Q: What does LAK give for LaBiAl2O6 [I-42m] (uniaxial [001] strain of -1.5%)?
A: The CBM effective mass is 0.32 m_0.

Task: estimate the PBE+D3(BJ) result for cinnabar-type mercury selenide (biaxial ε_∥ = -1%, (0001) plane).
Answer: a 4.241 Å, cell parameter along the c axis 9.868 Å, mass per unit volume 9.059 g/cm³, mean nearest-neighbour distance 2.567 Å, minimum first-shell distance around Se 2.567 Å and longest Se–X distance (X = first-shell neighbor) 2.567 Å
In the lab, unstrained HgSe (cubic, F-43m) shows a density of 8.21 g/cm³ (298 K).

Q: What does DFT (PBE) give for PtNi3GeSi3 [Pm] (uniaxial [001] strain of +3%)?
A: The density of states within about 0.2 eV of the Fermi energy is 0.367 states/eV per atom, the strain energy per atom is 4.708 meV per atom and the uniaxial normal stress (compression negative) is 3.479 GPa.

Task: estimate the DFT (PBEsol) result for Rb4KNaAu2O2 [P4/mmm] (biaxial ε_∥ = -3%, (001) plane).
Answer: mean atomic volume 28.2 Å³/atom